Calculated properties

orthorhombic HfO2 [Pca2_1, #29], C(O)–H(i) pair, C1-symmetric defect at the 3-fold O site, q = +1; RPBE at r2SCAN's lattice; H–C bond length at the defect: 1.095 Å
3C-SiC [F-43m, #216], H(i)–H(i) pair, 3C polytype, charge state 0, point group Cs; RPBE at r2SCAN's lattice; H–C bond length at the defect: 1.088 Å; length of the shortest H–Si bond at the defect center: 1.486 Å